{"formula": "Ni3Sb", "sg": "I4/mmm, No. 139", "xc": "DFT-r2SCAN", "formation energy [eV/atom]": -0.08, "experimental value": "Ni3Sb (δ, Pmmn): formation enthalpy -75.3 kJ/mol"}
{"formula": "Mg2LaNi", "sg": "Cmcm, No. 63", "xc": "BEEF-vdW", "formation energy [eV/atom]": -0.27}
{"formula": "cerium gallate", "sg": "Pm-3m, No. 221", "xc": "MACE-MPA-0 (machine-learned potential)", "formation energy [eV/atom]": -2.64}
{"formula": "FeCoPd4Ni10", "sg": "C2/m", "xc": "PET-OMat-S (machine-learned potential)", "formation energy [eV/atom]": 0.04}
{"formula": "ordered Ta1.5Nb0.5Mo", "sg": "I4/mmm, No. 139", "case": "I4/mmm order with 67% unlike pairs", "xc": "PET-OMAD-S (machine-learned potential)", "formation energy [eV/atom]": -0.11}
{"formula": "ZnGa2SSe3", "sg": "P1", "xc": "DFT-HSE06", "formation energy [eV/atom]": -0.79}
{"formula": "Ta2Ru4CuNi", "sg": "P4/mmm, No. 123", "xc": "DFT-PBEsol", "formation energy [eV/atom]": -0.19}
{"formula": "silver indium diselenide", "sg": "R-3m, No. 166", "xc": "DFT-PBEsol", "formation energy [eV/atom]": -0.33, "experimental value": "AgInSe2 (I-42d): formation enthalpy -241.8 kJ/mol"}
{"formula": "Zn2Cd2SSe2Te", "sg": "Amm2, No. 38", "xc": "DFT-HSE06", "remark": "doubtful: it includes the strain energy of another functional's geometry", "formation energy [eV/atom]": -0.72}
{"formula": "Cs2MnFeC6N6", "sg": "Fm-3m, No. 225", "xc": "DFT-r2SCAN", "formation energy [eV/atom]": -0.32}
{"formula": "La6SbPO6", "sg": "Cm, No. 8", "xc": "DFT-HSE06", "formation energy [eV/atom]": -3.02}
{"formula": "Li2HgBr4", "sg": "Aem2", "xc": "DFT-HSE06", "formation energy [eV/atom]": -1.24}
{"formula": "Ca4N2ClI", "sg": "R-3m, No. 166", "xc": "BLYP", "formation energy [eV/atom]": -1.76}
{"formula": "Au5InF8", "sg": "C2/m, No. 12", "xc": "DFT (LDA)", "remark": "doubtful: it includes the strain energy of another functional's geometry", "formation energy [eV/atom]": -0.99}
{"formula": "YLuZn2P2O2", "sg": "P2/m, No. 10", "xc": "MACE-MPA-0+D3(BJ) (machine-learned potential)", "formation energy [eV/atom]": -1.98}
{"formula": "V3Ir2", "sg": "P4/mmm, No. 123", "xc": "BLYP", "formation energy [eV/atom]": -0.43}
{"formula": "ordered ZnSe0.2Te0.8", "sg": "I-4m2, No. 119", "xc": "WC", "remark": "doubtful: it includes the strain energy of another functional's geometry", "formation energy [eV/atom]": -0.43}
{"formula": "Ti2PtS6", "sg": "P-3m1, No. 164", "xc": "DFT (LDA)", "remark": "doubtful: it includes the strain energy of another functional's geometry", "formation energy [eV/atom]": -1.13}
{"formula": "Sr2Ni4GeP3", "sg": "Amm2, No. 38", "xc": "MACE-MPA-0 (machine-learned potential)", "formation energy [eV/atom]": -0.73}
{"formula": "Hf4SnS10", "sg": "C2/m, No. 12", "xc": "DFT (LDA)", "remark": "doubtful: it includes the strain energy of another functional's geometry", "formation energy [eV/atom]": -1.50}
{"formula": "LiS", "sg": "P63/mmc", "xc": "BEEF-vdW", "formation energy [eV/atom]": -1.03}
{"formula": "V2RhCo", "sg": "P4/mmm, No. 123", "xc": "AM05", "remark": "doubtful: it includes the strain energy of another functional's geometry", "formation energy [eV/atom]": -0.26}
{"formula": "cubic NbCo2Sn", "xc": "SCAN", "formation energy [eV/atom]": -0.21}
{"formula": "ZrPt2Cu", "sg": "I4/mmm, No. 139", "xc": "MS0", "formation energy [eV/atom]": -0.91}
{"formula": "IrCoAl2", "sg": "P4/mmm", "xc": "MACE-MPA-0 (machine-learned potential)", "formation energy [eV/atom]": -0.77}
{"formula": "Ca2Ni3CuSiGe", "sg": "P3m1, No. 156", "xc": "DFT-HSE06", "formation energy [eV/atom]": -0.45}
{"formula": "Ga2AlB3N6", "sg": "P-62m, No. 189", "xc": "PET-OMat-S+D3(BJ) (machine-learned potential)", "formation energy [eV/atom]": -0.11}
{"formula": "Ni5Sn", "sg": "C2/m", "xc": "DFT-PBEsol", "formation energy [eV/atom]": -0.11}
{"formula": "pyrite-type SiO2", "sg": "Pa-3", "xc": "RPA@r2SCAN", "formation energy [eV/atom]": -2.56, "experimental value": "SiO2 (phase not stated): formation enthalpy -911 kJ/mol"}
{"formula": "BaAlCuS3", "sg": "Cmcm, No. 63", "xc": "BLYP", "remark": "doubtful: it includes the strain energy of another functional's geometry", "formation energy [eV/atom]": -1.29}
{"formula": "FePtNi3", "sg": "Cmcm", "xc": "DFT-PBEsol", "formation energy [eV/atom]": -0.11}
{"formula": "Sr2SnH8", "sg": "C2/m, No. 12", "xc": "OFR2", "remark": "doubtful: it includes the strain energy of another functional's geometry", "formation energy [eV/atom]": -0.17}